{"formula": "ZrIrSn", "sg": "P-62m", "xc": "r2SCAN+rVV10", "max. plasma freq. [eV]": 4.79, "ωp,max/ωp,mid": 5.8}
{"formula": "orthorhombic La3B2N4", "sg": "Immm, No. 71", "xc": "r2SCAN+rVV10", "max. plasma freq. [eV]": 2.95, "ωp,max/ωp,mid": 1.2}
{"formula": "tetragonal NdRu2Ir2B4", "sg": "P42, No. 77", "xc": "r2SCAN+rVV10", "max. plasma freq. [eV]": 3.41, "ωp,max/ωp,mid": 2.6}
{"formula": "hexagonal Cs4Ni6Sb3As3", "sg": "P-6m2, No. 187", "xc": "r2SCAN+rVV10", "max. plasma freq. [eV]": 4.07, "ωp,max/ωp,mid": 6.5}
{"formula": "hexagonal ZrNiIn", "sg": "P-62m, No. 189", "xc": "r2SCAN+rVV10", "max. plasma freq. [eV]": 4.35, "ωp,max/ωp,mid": 6.2}
{"formula": "orthorhombic KLaRhH6", "sg": "Pmmm, No. 47", "xc": "r2SCAN+rVV10", "max. plasma freq. [eV]": 5.06, "ωp,max/ωp,mid": 4.2}
{"formula": "orthorhombic Lu7Pd2Te2", "sg": "Imm2, No. 44", "xc": "r2SCAN+rVV10", "max. plasma freq. [eV]": 3.45, "ωp,max/ωp,mid": 3.0}
{"formula": "orthorhombic Ba2Ge3Te", "sg": "Cmcm, No. 63", "xc": "r2SCAN+rVV10", "max. plasma freq. [eV]": 6.89, "ωp,max/ωp,mid": 3.5}
{"formula": "orthorhombic BaSi6", "sg": "Cmcm, No. 63", "xc": "r2SCAN+rVV10", "max. plasma freq. [eV]": 6.73, "ωp,max/ωp,mid": 2.6}
{"formula": "ThRh3B2", "sg": "P6/mmm", "xc": "r2SCAN+rVV10", "max. plasma freq. [eV]": 7.72, "ωp,max/ωp,mid": 2.4}
{"formula": "orthorhombic LaRuH4", "sg": "Ama2, No. 40", "xc": "r2SCAN+rVV10", "max. plasma freq. [eV]": 5.64, "ωp,max/ωp,mid": 6.5}
{"formula": "orthorhombic Hf3AlN", "sg": "Cmcm, No. 63", "xc": "r2SCAN+rVV10", "max. plasma freq. [eV]": 5.67, "ωp,max/ωp,mid": 1.7}
{"formula": "orthorhombic BaGe5", "sg": "Imma, No. 74", "xc": "r2SCAN+rVV10", "max. plasma freq. [eV]": 7.79, "ωp,max/ωp,mid": 2.8}
{"formula": "hexagonal Ba3SnN", "sg": "P63/mmc, No. 194", "xc": "r2SCAN+rVV10", "max. plasma freq. [eV]": 2.33, "ωp,max/ωp,mid": 1.0}
{"formula": "orthorhombic NiNbTe5", "sg": "Cmcm, No. 63", "xc": "r2SCAN+rVV10", "max. plasma freq. [eV]": 4.05, "ωp,max/ωp,mid": 1.5}
{"formula": "hexagonal BaTc3As3", "sg": "P63/m, No. 176", "xc": "r2SCAN+rVV10", "max. plasma freq. [eV]": 3.76, "ωp,max/ωp,mid": 2.4}
{"formula": "Ba2Ge5Si", "sg": "Amm2", "xc": "r2SCAN+rVV10", "max. plasma freq. [eV]": 9.23, "ωp,max/ωp,mid": 3.3}
{"formula": "Nd3HfAs5", "sg": "P63/mcm", "xc": "r2SCAN+rVV10", "max. plasma freq. [eV]": 5.31, "ωp,max/ωp,mid": 3.1}
{"formula": "CsTa3Te3", "sg": "P21/m", "xc": "r2SCAN+rVV10", "max. plasma freq. [eV]": 3.47, "ωp,max/ωp,mid": 4.2}
{"formula": "tetragonal Zr3Ge", "sg": "I-42m, No. 121", "xc": "r2SCAN+rVV10", "max. plasma freq. [eV]": 2.03, "ωp,max/ωp,mid": 1.3}
{"formula": "hexagonal Ac3ZrSb3Te2", "sg": "P63/mcm, No. 193", "xc": "r2SCAN+rVV10", "max. plasma freq. [eV]": 0.86, "ωp,max/ωp,mid": 1.0}
{"formula": "hexagonal BaSi3", "sg": "P63/mmc, No. 194", "xc": "r2SCAN+rVV10", "max. plasma freq. [eV]": 9.40, "ωp,max/ωp,mid": 3.4}
{"formula": "trigonal Sr4IrPt3", "sg": "P-3m1, No. 164", "xc": "r2SCAN+rVV10", "max. plasma freq. [eV]": 4.34, "ωp,max/ωp,mid": 2.0}
{"formula": "tetragonal NdIr4B4", "sg": "P42/n, No. 86", "xc": "r2SCAN+rVV10", "max. plasma freq. [eV]": 3.59, "ωp,max/ωp,mid": 2.1}
{"formula": "BaMo2As2", "sg": "Amm2", "xc": "r2SCAN+rVV10", "max. plasma freq. [eV]": 2.17, "ωp,max/ωp,mid": 2.8}
{"formula": "orthorhombic NaW3O9", "sg": "Pmmm, No. 47", "xc": "r2SCAN+rVV10", "max. plasma freq. [eV]": 3.86, "ωp,max/ωp,mid": 1.5}
{"formula": "Th2AlH4", "sg": "I4/mcm", "xc": "r2SCAN+rVV10", "max. plasma freq. [eV]": 4.03, "ωp,max/ωp,mid": 1.3}
{"formula": "tetragonal CaPdN", "sg": "P4/mmm, No. 123", "xc": "r2SCAN+rVV10", "max. plasma freq. [eV]": 2.36, "ωp,max/ωp,mid": 1.0}
{"formula": "orthorhombic Sc3RhC4", "sg": "Immm, No. 71", "xc": "r2SCAN+rVV10", "max. plasma freq. [eV]": 4.21, "ωp,max/ωp,mid": 1.0}
{"formula": "orthorhombic Sc3ZrC3", "sg": "Amm2, No. 38", "xc": "r2SCAN+rVV10", "max. plasma freq. [eV]": 2.49, "ωp,max/ωp,mid": 1.0}